Computed values

Compound  System  Method  Remark  Ruthenium 3d5/2 electron binding energy below the Fermi level after calibration against a single experimental peak [eV]
bare RuAl(110)  surface Ru atom (bonded to 6 Al and 4 Ru, and to S of the adsorbate; 0.2 Å above the adsorbate-free surface's top heavy atom; one of 2 alike) beside reacted SF4 (split into FS (on Ru), F (on Al) and 2 × F (on Al and Ru)), coverage 1.00 per nm²  RPBE ΔSCF on r²SCAN+rVV10 geometries  its lab check passed, but had no case like this; its calibration, in a metal, may not carry over; other products may be lower  279.09